[PBE0-D3(BJ)//ωB97X-D3(BJ)] gas-phase abstraction Cu(P(CH3)3)Cp + Cl → Cu(P(CH2)(CH3)2)Cp + HCl (remark: the same calculation in ωB97M-V missed its lab check on activation energies; the saddle lies below the separated products): doublet TS enthalpy relative to isolated reactants (T = 298 K) = -60.0 kJ mol⁻¹
[ωB97M-V//ωB97X-D3(BJ)] gas-phase protolysis Sc(MeCp)3 + HCOOH → Sc(HCOO)(MeCp)2 + MeCpH, MeCpH: 1-methylcyclopentadiene (remark: this method missed its lab check on activation energies): activation enthalpy ΔH‡ at 298 K for the singlet pathway from isolated reactants = -47.8 kJ mol⁻¹
[PBE0-D3(BJ)//ωB97X-D3(BJ)] the gas-phase abstraction Rh(MeCp)(chd) + Br → Rh(cyclo[CH2CHCHCHCHCH])(MeCp) + HBr, chd: 1,3-cyclohexadiene (remark: the same calculation in ωB97M-V missed its lab check on activation energies; the saddle lies below the separated products): doublet TS enthalpy relative to isolated reactants (T = 298 K) = -41.9 kJ mol⁻¹
[PBE0-D3(BJ)//ωB97X-D3(BJ)] gas-phase reaction Sc(N(CH3)2)3 + Si2H6 → ScH(N(CH3)2)2 + CH3N(CH3)SiH2SiH3 (remark: not checked against measurements; the saddle lies below the separated products): activation enthalpy ΔH‡ at 298 K for the singlet pathway from isolated reactants = -27.0 kJ mol⁻¹
[PBE0-D3(BJ)//ωB97X-D3(BJ)] gas-phase abstraction reaction of SiCl(CH3)3 with NH2 to give SiCl(CH2)(CH3)2 and NH3 (remark: the same calculation in ωB97M-V missed its lab check on activation energies): doublet TS enthalpy relative to isolated reactants (T = 298 K) = 17.2 kJ mol⁻¹
[r2SCAN-D4//ωB97X-D3(BJ)] gas-phase ligand-exchange reaction SnH3(CH3) + SiH4 → SnH4 + SiH3CH3 (remark: not checked against measurements): activation enthalpy ΔH‡ at 298 K for the singlet pathway from isolated reactants = 256.4 kJ mol⁻¹
[PW6B95-D3(BJ)//ωB97X-D3(BJ)] protonolysis reaction SiF2(NH2)2(g) + NH3(g) → SiF(NH2)3(g) + HF(g) (remark: the same calculation in ωB97M-V missed its lab check on activation energies; the saddle lies below the separated products): activation enthalpy ΔH‡ at 298 K for the singlet pathway from isolated reactants = 79.4 kJ mol⁻¹
[ωB97M-V//ωB97X-D3(BJ)] protonolysis reaction SiHCl3(g) + HBr(g) → SiBrCl3(g) + H2(g) (remark: this method missed its lab check on activation energies): activation enthalpy ΔH‡ at 298 K for the singlet pathway from isolated reactants = 177.5 kJ mol⁻¹
[CCSD(T)//ωB97X-D3(BJ)] the gas-phase protolysis MoO2Cl2 + CH3C(O)OH → MoO2(CH3C(O)O)Cl + HCl (remark: the same calculation in ωB97M-V missed its lab check on activation energies; its basis overbinds saddles with such heavy atoms, so the barrier is probably too low): activation enthalpy ΔH‡ at 298 K for the singlet pathway from isolated reactants = 16.0 kJ mol⁻¹
[r2SCAN-D4//ωB97X-D3(BJ)] gas-phase protolysis Ir(CH2CHCHCH2)Cp + HI → Ir(CH2CHCHCH2)I + CpH (remark: the same calculation in ωB97M-V missed its lab check on activation energies): activation enthalpy ΔH‡ at 298 K for the singlet pathway from isolated reactants = 79.5 kJ mol⁻¹
[PW6B95-D3(BJ)//ωB97X-D3(BJ)] gas-phase abstraction Ru(C2H5)Cp(CO)2 + O → Ru(C2H4)Cp(CO)2 + OH (remark: the same calculation in ωB97M-V missed its lab check on activation energies): enthalpy of activation at 298 K (triplet pathway, from separated reactants) = -9.8 kJ mol⁻¹
[PBE0-D3(BJ)//ωB97X-D3(BJ)] the gas-phase silylation Ta(N(CH3)2)5 + Si2H6 → Ta(N(CH3)2)4(SiH3) + SiH3N(CH3)2 (remark: not checked against measurements): activation enthalpy ΔH‡ at 298 K for the singlet pathway from isolated reactants = 91.0 kJ mol⁻¹
[ωB97M-V//ωB97X-D3(BJ)] the gas-phase insertion Ti(CH3)2Cp2 + SiCl2 → Ti(SiCl2CH3)(CH3)Cp2 (remark: this method missed its lab check on activation energies): activation enthalpy ΔH‡ at 298 K for the singlet pathway from isolated reactants = -13.9 kJ mol⁻¹
[r2SCAN-D4//ωB97X-D3(BJ)] gas-phase abstraction Rh(EtCp)(CO)2 + H → Rh(cyclo[C(CHCH3)CHCHCHCH])(CO)2 + H2 (remark: the same calculation in ωB97M-V missed its lab check on activation energies): doublet TS enthalpy relative to isolated reactants (T = 298 K) = -9.3 kJ mol⁻¹
[PBE0-D3(BJ)//ωB97X-D3(BJ)] protonolysis reaction MoO2(CH3O)Br(g) + CH3OH(g) → MoO2(CH3O)2(g) + HBr(g) (remark: the same calculation in ωB97M-V missed its lab check on activation energies; the saddle lies below the separated products): activation enthalpy ΔH‡ at 298 K for the singlet pathway from isolated reactants = 21.3 kJ mol⁻¹
[CCSD(T)//ωB97X-D3(BJ)] gas-phase ligand-exchange reaction WO2(CH3)Cl + Al(CH3)3 → WO2(CH3)2 + Al(CH3)2Cl (remark: not checked against measurements; the saddle lies below the separated products; its basis overbinds saddles with such heavy atoms, so the barrier is probably too low): activation enthalpy ΔH‡ at 298 K for the singlet pathway from isolated reactants = -51.7 kJ mol⁻¹